crystal & space group & method & remark & E_f [eV per atom] \\
\hline
CaMg2S3 & Immm & DFT-PBEsol & - & -1.69 \\
orthorhombic ordered Zr1.5Ti0.5N2O & Amm2, orthorhombic & DFT-r2SCAN & - & -2.29 \\
rhombohedral Cs4BeAs2 & R-3m, rhombohedral & DFT-PBEsol & - & -0.41 \\
tetragonal InBN2 & P-4m2, tetragonal & PET-MAD-S 1.6+D3(BJ) (machine-learned potential) & - & -0.14 \\
tetragonal LiYS2 & I41/amd, tetragonal & AM05 & - & -1.97 \\
ScAgSe2 & P3m1 & DFT (LDA) & - & -1.06 \\
tetragonal ordered V4Mo0.5W0.5Al & I4/mmm, tetragonal & DFT (LDA) & doubtful: it includes the strain energy of another functional's geometry & -0.10 \\
KNaCdTe2 & I-4m2 & WC & - & -0.78 \\